DFT results

HSE06 predicts that the (010) surface of marcasite-type FeSe2 (Pnnm) (ending in Se over Fe, from the bulk band edges) has an electron affinity χ of 3.72 eV.

HSE06 predicts that the (001) surface of LaOBr (P4/nmm) (Br-terminated, with La beneath, from the bulk band edges) has an electron affinity χ of 2.55 eV.

r2SCAN+rVV10 predicts that the (101) surface of BaMg2Sb2 (I4/mmm) (Sb-terminated, with Mg beneath, from the bulk band edges) has an electron affinity χ of 4.06 eV.

HSE06 predicts that the (001) surface of double perovskite Sr2YTaO6 (terminated by 2 O, with YTa beneath, from the bulk band edges) has an electron affinity χ of 1.10 eV.

HSE06 predicts that the (001) surface of anti-Ruddlesden-Popper Ca4Sb2O (Ca-terminated, with Sb beneath, from the bulk band edges) has an electron affinity χ of 2.56 eV.

HSE06 predicts that the (011) surface of K2Na(CO3)(HCO3)·2H2O (Pnma) (OH-terminated, with H beneath, from the bulk band edges) has an electron affinity χ of -0.44 eV.

r2SCAN+U gives the (0001) surface of ZnCoF6 (R-3) (terminated by a half-occupied layer of Zn, with 3 F beneath, from the bulk band edges) an electron affinity χ of 8.45 eV.

HSE06 gives the (130) surface of CaReO4Cl·2H2O (Cmcm) (ending in O (out of ReO4) over ClH2, ReO3 (out of ReO4) and Ca, from the bulk band edges) an electron affinity χ of 4.04 eV.

HSE06 gives the (100) surface of BaAl4S7 (Pmn2_1) (terminated by a half-occupied layer of BaS, with AlS2 beneath, from the bulk band edges) an electron affinity χ of 2.01 eV.

r2SCAN+rVV10 gives the (010) surface of C14H16CuN6S2 (Cmc2_1) (N-terminated, with 2 H beneath, from the bulk band edges) an electron affinity χ of 4.40 eV.

HSE06 gives the (110) surface of CoGa2F9 (C2/m) (terminated by a half-occupied layer of F, with CoF beneath, from the bulk band edges) an electron affinity χ of 7.15 eV.

HSE06 predicts that the (110) surface of Cu2Ga2Te3S (C2) (ending in Te over Ga, from the bulk band edges) has an electron affinity χ of 3.79 eV.

HSE06 predicts that the (20-1) surface of Ba2MgAl2As4 (C2/m) (terminated by a half-occupied layer of Mg, with As beneath, from the bulk band edges) has an electron affinity χ of 2.74 eV.

HSE06 gives the (100) surface of C24H20BNa (I-42m) (ending in 2 H over 2 H, 2 C, 2 H, 2 C, 2 C and 2 C, from the bulk band edges) an electron affinity χ of 1.17 eV.

r2SCAN gives the (100) surface of rock-salt CaS (Fm-3m) (CaS-terminated, with CaS beneath, from the bulk band edges) an electron affinity χ of 2.25 eV.

r2SCAN+U predicts that the (311) surface of TiV2O4 (Fd-3m) (ending in 4 O over Ti, 3 V, Ti, 4 O and V, from the bulk band edges) has an electron affinity χ of 2.59 eV.